DFT results

When a Ta₂WMn(110) slab (Fm3̄m) (8.8 Å thick) is calculated with HSE06 hybrid DFT (remark: doubtful: it includes the strain energy of another functional's geometry), the γ_surf is 2.3 J/m².

When As_Si in FeSi₂ (P4/mmm) (substitution level 1/16) is calculated with DFT-LDA, the N(E) within ~0.4 eV of EF is 0.490 states/eV per atom and the max. atomic spin moment ms is 0.001 μ_B.

When TiPtGe2 (Pmc21) is calculated with PET-OMat-S (machine-learned potential) (remark: without LO-TO splitting), the highest Γ-point phonon frequency is 287 cm⁻¹.

We ran DFT (PBEsol) on Ba₃PdO₄ (I4/mmm) and found that its ΔEf is -2.1 eV/atom.